Simulation summary

## a-In–Ga–Zn–O with cation ratio In:Ga:Zn = 3:2:1, O atom (of a hydroxyl; neighbours In at 2.21 Å (which has 6 O), In at 2.22 Å (5 O), In at 2.55 Å (4 O); H at 0.969 Å; 0.97 Å from the defect) at interstitial H (charge -1; as a hydroxyl; nearest metals In at 2.6 Å, Ga at 2.6 Å, In at 2.6 Å, In at 2.6 Å and Ga at 2.9 Å)
HSE06 ΔSCF on r2SCAN geometries results
remark: a learned potential made the glass; it may ionize in a larger cell; metals trap two of the electrons, and in HSE06 such forms are almost never as stable as charge +1; without the cell's charged background, about 0.2 eV higher per unit of positive charge
O 1s core-level shift (CLS) from the mean O binding energy in the pristine film: 0.87 eV

## BH2OC(CF3)(CHC(CF3)(O)) adsorbed on the Ir(111) surface
detailed balance with unit sticking on optB88-vdW//rev-vdW-DF2 results
remark: the same calculation in rev-vdW-DF2 missed its lab check on binding energies; a bond is so stretched that an adsorbate may be little more than its pieces; a lower, chelated state may have been missed; some starts fell apart, so it may be short-lived
log10(kd/s⁻¹) for desorption at 200 °C: -4.4
log10(kd/s⁻¹) for desorption at 300 °C: -0.3
log10(kd/s⁻¹) for desorption at 400 °C: 2.5

## vacant O site near the boundary between HfO2 and GaN(0001), a-HfO2/GaN(0001) Ga-face, interface 1, 3.0 Å into the a-HfO2, site bonded to 3 Hf
TASK results
remark: one site in one model; one charge is only metastable; the glass itself may hold the carrier; the defect moves or rebonds away from this site; a lower structure may be missing; the same calculation in HSE06 missed its lab check
(+2/0) charge transition level above the VBM of GaN: 3.71 eV

## AlN, Ni replacing Al, q = -2, S = 1/2, no electron-phonon scattering, defect density 1e20 cm⁻³, orientational average
r2SCAN + T-matrix and Boltzmann transport results
remark: this method missed its lab check on dopants that give free carriers; the defect's scattering is probably a little low; leaves out scattering by the defect's spin or reorientation
lattice thermal conductivity (T = 300 K, boundary mean free path Λb = 20 nm): 26.9 W/m-K
lattice thermal conductivity (T = 300 K, boundary mean free path Λb = 100 nm): 52.6 W/m-K
lattice thermal conductivity (T = 300 K, boundary mean free path Λb = 1000 nm): 80.9 W/m-K

## Ni(111) with 1.2 Cl/nm² on the terrace, etch step *NiCl + *Cl → NiCl2(g) (the Ni is an adatom, and takes Cl from the terrace), surface unit cell of 0.83 nm²
rev-vdW-DF2//r2SCAN+rVV10 results
remark: not checked against measurements; a higher saddle may lie on the way
reaction barrier: 0.15 eV
barrier for the reverse step, starting from the adsorbed products: 0.30 eV

## amorphous Ru36Ta24N40, melt-quenched, atoms at rest
PBEsol + Kubo-Greenwood results
remark: the same calculation in r2SCAN missed its lab check on glasses; the true value may be far higher, owing to localization; its elements have begun to separate, so it may depend on the cell's size; a learned potential made the glass
residual dc resistivity: 275 μΩ·cm

## adsorbed WCl5 on bare Ta(110), not dissociated, surface concentration 0.81E14 cm-2
r2SCAN+rVV10 results
remark: at best metastable, as a reacted form is lower in r2SCAN+rVV10
shortest interfacial W-Ta bond, adsorbate W to substrate Ta: 2.62 Å
shortest interfacial Cl-Ta bond, adsorbate Cl to substrate Ta: 2.60 Å
largest change in tungsten-chlorine bond length on adsorption: 0.322 Å

## MeCp-precovered Rh(211) (1.7 ligands/nm²) with adsorbed OH, 1.78 nm² surface supercell
rev-vdW-DF2 results
remark: this method missed its lab check on clean surfaces; the layer has a lower arrangement that the search missed
E_f (vs. H2O(g), H2(g)): -0.62 eV

## MgO in Fm-3m, B on Mg's site next to F on O's site, charge -1, C1 but nearly Cs symmetry, local vibrational mode: the only one, mainly a stretch of O-B
HSE06 at r2SCAN's lattice results
remark: its lab check passed, but had no case like this
harmonic vibrational wavenumber: 1074 1/cm

## Ga-Zn-O in the amorphous phase (Ga:Zn at. ratio 1:1), O atom (bonded to 2 Ga and 1 Zn; 3.46 Å from the defect) at an O vacancy (charge +2; the missing O was bonded to 2 Ga and 1 Zn; nearest metals Ga at 1.7 Å, Ga at 2.0 Å, Zn at 2.3 Å, Ga at 2.6 Å and Ga at 2.7 Å)
DFT (r2SCAN) results
remark: such values missed their lab check; a learned potential made the glass
oxygen-17 quadrupolar coupling C_Q: -3.56 MHz
asymmetry parameter η of the electric field gradient tensor: 0.72

## amorphous Al2O3 on amorphous InGaZnO4, O atom (bonded to 1 Ga at 1.84 Å, 1 Zn at 2.04 Å and 1 In at 2.16 Å; 2.7 Å from the defect's centre; 1.7 Å into the amorphous InGaZnO4 from the interface) at an O vacancy (charge 0; 3.9 Å into the amorphous InGaZnO4 from the interface) in a stack
PBEsol ΔSCF on HSE06 geometries results
remark: atoms' shifts narrowly missed their lab check; one small model of the interface; includes a wider rearrangement of the stack
core-level shift (CLS) of O 1s from its mean binding energy inside the pristine (defect-free) amorphous InGaZnO4: 0.10 eV
initial-state component of the O 1s binding-energy shift, referenced to the average peak position inside the pristine a-InGaZnO4: 0.15 eV
screening contribution to the O 1s binding-energy shift with respect to the average inside the a-InGaZnO4 without the defect: -0.05 eV

## initially bare 4H-SiC(11-20) after adsorption of 18.6 Cl per nm², surface unit cell of 1.07 nm²
r2SCAN+rVV10 results
remark: a rebuilt layer, which a real surface needn't reach
average Bader charge, before surface modification, on surface C atoms that receive 1 added Cl: -2.74 e
⟨q_Bader⟩ after modification, surface C coordinated by 1 added Cl: -1.77 e
mean C–Si back-bond length before modification, for back bonds that stay intact, surface C bonded to 1 of the added Cl: 1.807 Å
average length of the unbroken C–Si back bonds after surface modification, for surface C atoms with 1 added Cl attached: 1.884 Å

## OsSi in Pm-3m, interstitial Os
RPBE + transition-state theory with r2SCAN vibrations results
remark: the same calculation in r2SCAN missed its lab check on diffusion in compounds; a lower path may exist
log₁₀ of the defect's own diffusivity (cm²/s, not multiplied by defect concentration) at 300 °C: -8.4

## extra silver atom in organosilicate glass (SiCOH) in which every Si bears one methyl group, charge state q = +2, electron chemical potential at midgap, average over the cells' most stable sites
r2SCAN+rVV10 on r2SCAN geometries results
remark: not checked against measurements; the glass is a bond-switching model
solution energy with respect to elemental bulk Ag: 6.21 eV
E_sol vs. isolated Ag atom: 3.04 eV

## ZnO, Ag–Ga complex (Ag_Zn–Ga_Zn), lowest-energy structure taken separately for each charge
DFT (r2SCAN) results
remark: not checked against measurements
ε(+/0) − Ev: 0.15 eV
rate of change with pressure of ET − EV for the (+1/0) level: -4 meV/GPa
pressure coefficient of EC − ε(+1/0): 15 meV/GPa

## In2O3 in Ia-3, bixbyite-type structure, in shear on (011) along [1-11], other stresses relaxed
DFT (PBEsol) results
remark: not checked against measurements; earlier instabilities weren't tested
engineering shear strain γ at the ideal shear strength: 24.5 %

## SiH2Cl2 on chlorinated α-Al2O3(0001) (5.1 nm⁻² terminal Cl, 5.1 nm⁻² bridging OH), not dissociated, surface concentration 0.73E14 cm-2
ωB97M-V//r2SCAN+rVV10 results
remark: not checked against measurements
adsorption energy (negative if bound): -0.22 eV

## clean Ru(0001) surface, band of the symmetric Ru-C stretch of CH3 bonded to two Ru (one mode per cell) at the reacting site after the step AlMe3 → AlMe2* + Me*, 1.0 nm² supercell
r2SCAN+rVV10 results
remark: not checked against measurements; the product may have lower forms
IR intensity per cell with the field normal to the surface: 0.2 km/mol

## alpha-BeO, B–Li complex (B_Be–Li_Be), charge 0, atom: Li with 4 O at 1.80 to 1.86 Å, part of the defect
r2SCAN ΔSCF results
remark: such values missed their lab check, which had only other elements
Li 1s BE shift referenced to the lithium-on-beryllium defect with charge -1: 0.79 eV
initial-state contribution to the Li 1s core-level shift relative to substitutional Li on the Be site in charge state -1: 0.77 eV
final-state contribution to the Li 1s core-level shift relative to Li on the Be site in charge state -1: 0.02 eV

## 4H-SiC (P63mc) with Ti on 1.56% of the C sites (7.6×10²⁰ cm⁻³), periodic array of neutral dopants, site beside 4 Si (quasi-cubic), at the undoped r2SCAN lattice, site symmetry m, no spin-orbit coupling
DFT (r2SCAN) results
remark: not checked against measurements
calculated mean energy of the second-lowest Ti d level in the gap (above the valence band edge): 1.75 eV
calculated bottom of the second-lowest Ti d level in the gap (above the valence band edge): 1.64 eV
calculated top of the second-lowest Ti d level in the gap (above the valence band edge): 1.82 eV
filling of the second-lowest Ti d level in the gap: 100 %
share on Ti of the second-lowest Ti d level in the gap: 48 %

## GeS2 glass, reaction Ge-S + HBr → Ge-Br + H-S of one molecule with one Ge-S bond, one bond selected for low E_product, r = 2.14 Å, θ(Ge–S–Ge) = 104°, nearest neighbors of attacked Ge: 3 S, of leaving S: 2 Ge
PBE0-D3(BJ) on r2SCAN+rVV10 geometries results
remark: a learned potential made the glass; the molecule splits at another bond first; the attacked bond doesn't fully break
calculated zone-center band gap of the reacted supercell: 3.04 eV

## NO adsorbed on Al-terminated NiAl(100)
r2SCAN+rVV10//rev-vdW-DF2 results
remark: the same calculation in rev-vdW-DF2 missed its lab check on binding energies
harmonic ΔG_ads at 200 °C, 10 Pa: -2.84 eV
harmonic ΔG_ads at 300 °C, 10 Pa: -2.58 eV
harmonic ΔG_ads at 400 °C, 10 Pa: -2.32 eV

## Ru2Al3 in I4/mmm, Si diffusing by the vacancy mechanism, on the Al sublattice, in a pair with one Al vacancy
RPBE on r2SCAN geometries results
remark: not checked against measurements
binding energy of the solute–vacancy pair (positive values mean binding): 0.14 eV

## bare anatase TiO2(101), Cl atom (bonded to Hf) of intact adsorbed HfCl4, coverage 0.86 per nm²
r2SCAN+rVV10 results
Cl–Hf bond length: 2.34 Å
perpendicular height above the outermost heavy atom of the adsorbate-free substrate: 3.7 Å

## F/α-cristobalite SiO2(101) at a coverage of 4.9 nm⁻², etch step (*O)2SiF2 + CF3(g) → (*O)SiF2• + *OCF3 (CF3• breaking the Si-O back bond, from the O side; once the site has reacted with 1 HF), 1.63 nm² supercell
HSE06-D3(BJ)//r2SCAN+rVV10 with a ωB97M-V cluster correction results
remark: not checked against measurements; other bonds change too
energy of reaction (infinitely separated reactants to product): 0.03 eV

## Zr in place of one Mo atom 1.4 Å below the Mo(100) surface
RPBE on rescaled rev-vdW-DF2 geometries results
remark: the same calculation in rev-vdW-DF2 missed its lab check on pure metals
substitutional formation energy E_form (Zr supplied by solid zirconium, Mo removed to solid molybdenum): 0.04 eV
segregation energy relative to the equivalent site 4.6 Å below the surface (negative if this site is favored): -0.18 eV

## zinc-blende Ge0.5Si0.5 in F-43m, vanadium replacing Si, at the chemical-potential limit giving the lowest formation energy, Δμ(V) = -1.39 eV, Δμ(Si) = 0 eV (elemental references)
r2SCAN with HSE06 band edges results
remark: the defect may not keep this charge in a larger cell; not checked against measurements
energy of formation for net charge +1 with the electron chemical potential at the VBM: 3.60 eV

## orthorhombic SrBi2Ta2O9 in Cmc21, Ru replacing Bi
hybrid DFT (HSE06) results
remark: less sure for a partly filled d or f shell; the host's gap is unsure
ε(+/0) − Ev: 2.20 eV
Ec − ε(+/0): 1.56 eV
ε(0/-) − Ev: 2.98 eV
Ec − ε(0/-): 0.77 eV

## a-In–Ga–Zn–O with cation ratio In:Ga:Zn = 1:4:1, O atom (bonded to 1 In and 2 Ga; to 2 In and 2 Ga without the defect; 2.52 Å from the defect) at an O vacancy (charge +2; the missing O was bonded to 3 Ga; nearest metals Ga at 2.3 Å, Ga at 2.3 Å, Ga at 2.9 Å, Zn at 3.0 Å and Ga at 3.0 Å)
LAK on r2SCAN geometries results
remark: such values missed their lab check; a learned potential made the glass; includes a lasting rearrangement of the glass
oxygen-17 quadrupolar coupling C_Q: 4.05 MHz

## MoN in Pnma, He diffusing interstitially, highest-lying saddle-point configuration for helium migration in the [010] direction, with 2 Mo and 2 N beside the migrating atom
DFT (r2SCAN) results
remark: rough, from a coarse k-mesh
relaxation volume ΔV_rel: 9.0 Å3

## bare Nb(110), ordered monolayer of the thiol C10H5F17S (R-SH → RS* + ½ H2, R = 1H,1H,2H,2H-perfluorodecyl), 3.26 molecules per nm², 1 per cell
r2SCAN+rVV10 on rev-vdW-DF2 geometries results
remark: not checked against measurements
reaction energy per molecule relative to the uncoated surface and gas-phase molecules (negative = favorable): -3.83 eV
work function of the bare surface: 4.67 eV

## a Si dangling bond (backed by three C) with N in place of the Si near the interface of SiO2 on 4H-SiC(11-20), 0.8 Å into the 4H-SiC from interface 2
DFT (r2SCAN) results
remark: one site in one model; one charge is only metastable; the same calculation in HSE06 missed its lab check
(0/-1) charge transition level above the VBM of 4H-SiC: 2.72 eV
(0/-2) charge transition level above the VBM of 4H-SiC: 2.80 eV
(-1/-2) charge transition level above the VBM of 4H-SiC: 2.88 eV